compound, space group, theory, electrons' conductivity mass on HSE06's bands [mₑ]
Si2BP, "I-42d, No. 122", a thermal average over PBEsol's bands (fitted to HSE06's), 0.317